Calculated properties

amorphous Si3N4 with 4.3 NH2 and 4.3 NH per nm², reaction N-H* + MoO2Cl2 → N-MoO2Cl* + HCl at a full inhibitor layer of benzenethiol (bound by PhSH + NH2* → C6H5S* + NH3; 3.4 per nm²), 1.16 nm² cell, gas at 10 Pa by transition-state theory on rev-vdW-DF2//r²SCAN+rVV10 (remark: not checked against measurements; its edge-sharing tetrahedra may be unusually reactive; one patch of a glass that a learned potential made; the slab has a lower form; with estimated vibrations) → Arrhenius activation energy of the reaction from the adsorbed state (400 °C) 1.34 eV, log10 of the rate constant of the reaction from the adsorbed state in s⁻¹ (400 °C) 3.2, log10 of the reverse rate constant in s⁻¹ (400 °C) 9.7, log10 of the reaction probability per collision (400 °C) -11.4
a-SiO2 slab with 4.1 surface OH per nm², reaction O-H* + HfCp(NMe2)3 → O-Hf(C5H5)(NMe2)2* + HNMe2 (HfCp(NMe2)3 = (cyclopentadienyl)tris(dimethylamido)hafnium) at a full inhibitor layer of trimethoxy(phenyl)silane (bound by SiPh(OMe)3 + H* → SiC8H11O2* + CH4O; 2.1 per nm²), less one molecule per cell,, 1.45 nm² supercell, gas pressure 10 Pa by transition-state theory on r²SCAN+rVV10 (remark: not checked against measurements; one patch of a glass that a learned potential made; the reference layer relaxed to a lower form; the slab has a lower form; with estimated vibrations) → Arrhenius activation energy of the reaction from the adsorbed state (250 °C) 0.19 eV, log10 of the prefactor of the reaction from the adsorbed state in s⁻¹ (250 °C) 12.0, log10 of the rate constant of the reaction from the adsorbed state in s⁻¹ (250 °C) 10.2, log10 of the reverse rate constant in s⁻¹ (250 °C) 7.5, log10 of the reaction probability per collision (250 °C) -0.1